DFT results

HgSbS3 [P-1] / LDA / min. optical phonon freq. at Γ (imag. as negative): 18.72 cm^-1
EuSrAsI [R3m, no. 160] / PET-OMat-S (machine-learned potential) / min. optical phonon freq. at Γ (imag. as negative): 55.90 cm^-1
VCoSi [F-43m] / PBE / min. optical phonon freq. at Γ (imag. as negative): 296.5 cm^-1 / ne − no: 0.000
MoB2 [P63/mmc, no. 194] / PET-OMAD-S (machine-learned potential) / min. optical phonon freq. at Γ (imag. as negative): 179.8 cm^-1
FeCu4Al5 [P4/mmm] / PET-OMat-S (machine-learned potential) / min. optical phonon freq. at Γ (imag. as negative): 74.33 cm^-1
NiAg2Al5 [Pmm2, no. 25] / PBEsol / min. optical phonon freq. at Γ (imag. as negative): 57.83 cm^-1
AgCuAl2 [Imm2, no. 44] / PW91 / min. optical phonon freq. at Γ (imag. as negative): 95.77 cm^-1
Sn2GeSeTe2 [P3m1] / PET-OMAD-S (machine-learned potential) / min. optical phonon freq. at Γ (imag. as negative): 43.56 cm^-1
MnFe3 [Cmmm] / PBEsol / min. optical phonon freq. at Γ (imag. as negative): 106.5 cm^-1
W2Ag [Fmmm, no. 69] / EAM (force field) / min. optical phonon freq. at Γ (imag. as negative): 54.18 cm^-1
VWSi4 [C2/m, no. 12] / MACE-MPA-0 (machine-learned potential) / min. optical phonon freq. at Γ (imag. as negative): 163.9 cm^-1
TiTaRu2 [P4/mmm] / PBEsol / min. optical phonon freq. at Γ (imag. as negative): 130.6 cm^-1
Sr4CuCoN4 [C2/m, no. 12] / MACE-MPA-0 (machine-learned potential) / min. optical phonon freq. at Γ (imag. as negative): 90.80 cm^-1
TaW6 [Fmmm, no. 69] / SevenNet-0 (machine-learned potential) / min. optical phonon freq. at Γ (imag. as negative): 24.78 cm^-1
SnSiO4 [C2221, no. 20] / PBEsol / min. optical phonon freq. at Γ (imag. as negative): 59.44 cm^-1
Hg2PBr [R3m, no. 160] / PBE+D4 / min. optical phonon freq. at Γ (imag. as negative): 15.54 cm^-1
FePtNi [P3m1, no. 156] / EAM (force field) / min. optical phonon freq. at Γ (imag. as negative): 74.34 cm^-1
HfTiN2 [Pmmn] / PBE / min. optical phonon freq. at Γ (imag. as negative): 140.3 cm^-1
In3PAs2 [Imm2] / SevenNet-0 (machine-learned potential) / min. optical phonon freq. at Γ (imag. as negative): 57.18 cm^-1
In2SeS [Pmn21, no. 31] / PBEsol / min. optical phonon freq. at Γ (imag. as negative): 36.31 cm^-1
TiTaW2 [Cmm2, no. 35] / PBE / min. optical phonon freq. at Γ (imag. as negative): 72.66 cm^-1
Li3InGa [R3m, no. 160] / PBEsol / min. optical phonon freq. at Γ (imag. as negative): 111.6 cm^-1
TiIrO4 [Cmmm] / LDA / min. optical phonon freq. at Γ (imag. as negative): -79.03 cm^-1
Al5PAs3Sb [R3m, no. 160] / LDA / min. optical phonon freq. at Γ (imag. as negative): 43.75 cm^-1
Ni3Al4 [C2/m, no. 12] / SevenNet-l3i5 (machine-learned potential) / min. optical phonon freq. at Γ (imag. as negative): 118.3 cm^-1
Bi3SbSeTe5 [Cm] / SevenNet-l3i5+D3(BJ) (machine-learned potential) / min. optical phonon freq. at Γ (imag. as negative): 25.39 cm^-1
CdHgZnS3 [Cm] / PBE / min. optical phonon freq. at Γ (imag. as negative): 34.64 cm^-1
Sn3S2Se4 [Cm, no. 8] / MACE-MPA-0+D3(BJ) (machine-learned potential) / min. optical phonon freq. at Γ (imag. as negative): 49.56 cm^-1
MgSnCTe [R3m] / PET-OMat-S (machine-learned potential) / min. optical phonon freq. at Γ (imag. as negative): 51.35 cm^-1
Fe2CoNi [P4/mmm, no. 123] / PET-OMat-S (machine-learned potential) / min. optical phonon freq. at Γ (imag. as negative): 181.9 cm^-1
ZrTa2Si6 [C222, no. 21] / PBE / min. optical phonon freq. at Γ (imag. as negative): 92.35 cm^-1
CuSn4 [Ccce, no. 68] / MACE-MPA-0 (machine-learned potential) / min. optical phonon freq. at Γ (imag. as negative): 23.95 cm^-1